Q: What does a collision-limit estimate on ωB97M(2)//PBE0-D3(BJ) give for the gas-phase reaction Ti(NMe2)3(OtBu) → Ti(NMe2)2(OtBu) + NMe2 (remark: not checked against measurements)?
A: The upper bound on log10(k∞/s⁻¹) at 200 °C is -16.5, the upper bound on log10(k∞/s⁻¹) at 300 °C is -10.1 and the upper bound on log10(k∞/s⁻¹) at 400 °C is -5.6.

Task: estimate the a collision-limit estimate on ωB97M-V//PBE0-D3(BJ) result for the gas-phase reaction GeCl2(SMe2) → GeCl2 + Me2S (remark: not checked against measurements).
Answer: upper bound on log10(k∞/s⁻¹) at 200 °C 9.6, upper bound on log10(k∞/s⁻¹) at 300 °C 11.0 and upper bound on log10(k∞/s⁻¹) at 400 °C 12.0

Task: estimate the a collision-limit estimate on r2SCAN-D4//PBE0-D3(BJ) result for the gas-phase reaction Cr(C6H6)2 → Cr(C6H6) + C6H6 (remark: not checked against measurements).
Answer: upper bound on log10(k∞/s⁻¹) at 200 °C -4.9, upper bound on log10(k∞/s⁻¹) at 300 °C -0.2 and upper bound on log10(k∞/s⁻¹) at 400 °C 3.0

Q: What does a collision-limit estimate on ωB97M(2)//PBE0-D3(BJ) give for the gas-phase reaction [MgF2]2 → 2 MgF2 (remark: not checked against measurements)?
A: The upper bound on log10(k∞/s⁻¹) at 200 °C is -10.3, the upper bound on log10(k∞/s⁻¹) at 300 °C is -5.6 and the upper bound on log10(k∞/s⁻¹) at 400 °C is -2.2.

Task: estimate the a collision-limit estimate on ωB97M(2)//PBE0-D3(BJ) result for the gas-phase reaction SiMe3I → SiMe2I + Me (remark: not checked against measurements).
Answer: upper bound on log10(k∞/s⁻¹) at 200 °C -23.7, upper bound on log10(k∞/s⁻¹) at 300 °C -16.3 and upper bound on log10(k∞/s⁻¹) at 400 °C -11.0

Task: estimate the a collision-limit estimate on CCSD(T)//PBE0-D3(BJ) result for the gas-phase reaction Pd(MeCp)(allyl) → Pd(MeCp) + allyl (remark: not checked against measurements; the program warned about an electronic state).
Answer: upper bound on log10(k∞/s⁻¹) at 200 °C -16.0, upper bound on log10(k∞/s⁻¹) at 300 °C -9.7 and upper bound on log10(k∞/s⁻¹) at 400 °C -5.2

Task: estimate the a collision-limit estimate on PBE0-D3(BJ) result for the gas-phase reaction TiCl3(OAc) → TiCl3 + OAc (remark: not checked against measurements).
Answer: upper bound on log10(k∞/s⁻¹) at 200 °C -21.7, upper bound on log10(k∞/s⁻¹) at 300 °C -14.6 and upper bound on log10(k∞/s⁻¹) at 400 °C -9.6

Task: estimate the a collision-limit estimate on ωB97M(2)//PBE0-D3(BJ) result for the gas-phase reaction CrI2 → CrI + I (remark: not checked against measurements).
Answer: upper bound on log10(k∞/s⁻¹) at 200 °C -11.8, upper bound on log10(k∞/s⁻¹) at 300 °C -7.1 and upper bound on log10(k∞/s⁻¹) at 400 °C -3.7